crystal; symmetry; system; functional; remark; result
H-terminated Si(110) (apart from the reaction site); -; band of the Ge-H stretch of GeH bonded to two Ge (one mode per cell) at the reacting site after the step GeH3* → GeH* + H2(g) (at two bonded surface atoms (Ge-GeH3 and Ge-H)), cell area 1.3 nm²; DFT (PBEsol); the product may have lower forms; harmonic frequency 1839 cm^-1
alpha-Al2O3; R-3c; N-vacancy pair (N_{O}–V_{Al}), charge +4, C1 symmetry, local vibrational mode: the 2nd highest of 3, mainly a stretch of O-N; r2SCAN meta-GGA; its lab check passed, but had no case like this; "harmonic vibrational frequency 1223 cm^-1; harmonic frequency ω with nitrogen-15 substituted for the defect's nitrogen-14 atom 1197 cm^-1; harmonic frequency ω with an O atom 1.28 Å away from the defect's N labeled as ¹⁸O instead of ¹⁶O 1208 cm^-1"